compound	space group	system	method	remark	formation enthalpy [eV]
Mo1 S8 Sn2 W1	P3m1	neutral antisite S on the Sn sublattice (site 1 of 2), relative to the pure elements, supercell of 36 atoms	TM	doubtful: it includes the strain energy of another functional's geometry	1.92
Al3 In3 P4 Sb2	P1	neutral P vacancy (site 3 of 4), relative to the pure elements, supercell of 48 atoms	DFT-LDA	doubtful: it includes the strain energy of another functional's geometry	3.08
Ag3 Al1 Ca2 Ga4	P-4m2	neutral Ca vacancy, relative to the pure elements, supercell of 30 atoms	hybrid DFT (HSE06)	doubtful: it includes the strain energy of another functional's geometry	3.13
Cd1 Mg1 Te6 Zn4	P3m1	neutral Te vacancy (site 1 of 6), relative to the pure elements, supercell of 48 atoms	PET-OMat-S (machine-learned potential)	-	2.23
Ti3Co2Al3	P-62m	neutral Ti vacancy, 24-atom cell, from the pure elements	vdW-DF2	doubtful: it includes the strain energy of another functional's geometry	2.32
Fe4 P12 Th1	Im-3	neutral interstitial Li, relative to the pure elements, supercell of 34 atoms	hybrid DFT (HSE06)	doubtful: it includes the strain energy of another functional's geometry	2.00
Nb1 Pt2 S8 Sn1	C2/m	neutral antisite Pt on the S sublattice (site 2 of 4), relative to the pure elements, supercell of 24 atoms	DFT (r2SCAN)	doubtful: it includes the strain energy of another functional's geometry	1.28
C3 Nb5 Ta1	R3	neutral Ta vacancy, relative to the pure elements, supercell of 36 atoms	r2SCAN+SOC	doubtful: it includes the strain energy of another functional's geometry	5.33
Sc2Ga2GeO8	C2/m	neutral Ge-on-Ga antisite, 26-atom cell, from the pure elements	DFT (r2SCAN)	-	2.92
In3Ga3PSb5	Pmm2	neutral Ga-on-Sb antisite (site 2 of 3), 24-atom cell, from the pure elements	rev-vdW-DF2	doubtful: it includes the strain energy of another functional's geometry	0.93
Ni9 Pd1 Pt2	P4/mmm	neutral Ni vacancy (site 4 of 4), relative to the pure elements, supercell of 48 atoms	DFT (r2SCAN)	-	1.22
Co3 Cu1 Nb2	R-3m	neutral antisite Cu on the Co sublattice, relative to the pure elements, supercell of 24 atoms	hybrid DFT (HSE06)	doubtful: it includes the strain energy of another functional's geometry	-0.23